Computed values

PBEsol run on Cs2Rb2HgSb2 (R-3m) finished: lowest optical phonon at the zone centre (negative if imaginary) = 19.85 cm⁻¹
PET-MAD-S 1.6+D3(BJ) (machine-learned potential) run on O3-LiCoO2 finished: lowest optical phonon at the zone centre (negative if imaginary) = 246.4 cm⁻¹
N12 run on CdAc2O4 (I4/mmm) finished: lowest optical phonon at the zone centre (negative if imaginary) = -128.7 cm⁻¹, mean electronic relative permittivity = 4.684, long-wavelength refractive index (mean over directions) = 2.164, birefringence (extraordinary less ordinary index) = 0.107
BEEF-vdW run on ScTaN2O (P4mm) finished: lowest optical phonon at the zone centre (negative if imaginary) = 71.05 cm⁻¹
MACE-MPA-0 (machine-learned potential) run on ordered Mg0.5Hg0.5GeAs2 (I-4) finished: lowest optical phonon at the zone centre (negative if imaginary) = 24.17 cm⁻¹
PBEsol run on V4Si2CN (P-3m1) finished: lowest optical phonon at the zone centre (negative if imaginary) = 124.9 cm⁻¹
PBEsol run on ordered In0.8Al0.2P0.6Sb0.4 (Imm2) finished: lowest optical phonon at the zone centre (negative if imaginary) = 30.90 cm⁻¹
SevenNet-l3i5+D3(BJ) (machine-learned potential) run on Cd3Hg2Se4Te (Imm2) finished: lowest optical phonon at the zone centre (negative if imaginary) = 18.50 cm⁻¹
PBEsol run on ordered Mg0.75Zn0.25S0.25Te0.75 (R3m) finished: lowest optical phonon at the zone centre (negative if imaginary) = 54.19 cm⁻¹
rVV10 run on C10H2CuF12O4 (P-1), at a pressure of 1 GPa finished: lowest optical phonon at the zone centre (negative if imaginary) = 35.30 cm⁻¹
r²SCAN+rVV10 run on C12O12Ru4S4 (I-43m), at a pressure of 1.5 GPa finished: lowest optical phonon at the zone centre (negative if imaginary) = 79.04 cm⁻¹
PET-OMat-S (machine-learned potential) run on Sc4RhCu2Pb (R-3m) finished: lowest optical phonon at the zone centre (negative if imaginary) = 68.35 cm⁻¹